Simulation summary

| Compound | Symmetry | measured | Functional | Result |
|---|---|---|---|---|
| half-Heusler MgAuSn | F-43m | a = 6.41 Å (filled zinc blende type) | r2SCAN | mass density 8.449 g/cm³; mean distance to the closest neighbouring atom 2.789 Å; lattice parameter a 6.441 Å; mean Sn-site bond distance (CN = 4) 2.789 Å |
| tetragonal Co₂VSi₃ | P4̄m2 | - | r2SCAN | mass density 5.440 g/cm³; mean distance to the closest neighbouring atom 2.319 Å; lattice parameter a 3.755 Å; cell parameter along the c axis 5.478 Å; mean V-site bond distance (CN = 4) 2.309 Å |
| orthorhombic Y₂Ni₄Si₂AsP | Amm2 | - | r2SCAN | mass density 6.459 g/cm³; mean distance to the closest neighbouring atom 2.426 Å; lattice parameter a 5.569 Å; b 5.560 Å; cell parameter along the c axis 9.542 Å; average distance d_avg from P to the 5 nearest atoms 2.280 Å |
| K2CaHfS4 | P2/m | - | HSE06 | mass density 3.570 g/cm³; mean distance to the closest neighbouring atom 2.749 Å; lattice parameter a 6.931 Å; b 3.917 Å; cell parameter along the c axis 7.612 Å; ∠(a, c) of the conventional cell 107.0 degrees |
| monoclinic Sc₂InN₃ | C2/m | - | r2SCAN | mass density 5.785 g/cm³; mean distance to the closest neighbouring atom 2.236 Å; lattice parameter a 10.67 Å; b 3.223 Å; cell parameter along the c axis 9.139 Å; ∠(a, c) of the conventional cell 115.6 degrees |
| tetragonal Cs₂GaF₅ | P4/mmm | - | r2SCAN | mass density 4.147 g/cm³; mean distance to the closest neighbouring atom 2.192 Å; lattice parameter a 6.572 Å; cell parameter along the c axis 3.991 Å; mean Cs-site bond distance (CN = 10) 3.134 Å |
| cubic BaSrZnSeO₆ | F4̄3m | - | HSE06 | mass density 6.389 g/cm³; mean distance to the closest neighbouring atom 2.031 Å; lattice parameter a 7.850 Å; average distance d_avg from Ba to the 12 nearest atoms 2.780 Å; average distance d_avg from Sr to the 12 nearest atoms 2.780 Å |
| tetragonal Ir₂MnGa | P4/mmm | - | r2SCAN | mass density 15.17 g/cm³; mean distance to the closest neighbouring atom 2.615 Å; lattice parameter a 3.036 Å; cell parameter along the c axis 6.047 Å; mean Mn-site bond distance (CN = 8) 2.647 Å |